Computed values

With DFT (PBEsol), we obtain for Lu1 S1 Se1 Te2 Y3 in Pm an electronic density of states near the Fermi level (within about 0.2 eV) of 0.358 states/eV per atom. Calculations on C2 Hf1 N2 Ti3 in R-3m with PBEsol+SOC yield an electronic density of states near the Fermi level (within about 0.2 eV) of 0.324 states/eV per atom.